DFT results

HSE06 hybrid DFT run on LiBaSr₃B₃N₆ (space group R3̄m, no. 166) finished: crystallographic density D_x = 4.061 g/cm^3, average nearest-neighbor distance ⟨d_NN⟩ = 1.813 Å, lattice parameter a = 10.47 Å, cell length c = 6.761 Å, avg. distance from Sr to its 6 NNs = 2.682 Å, avg. distance from Ba to its 6 NNs = 2.851 Å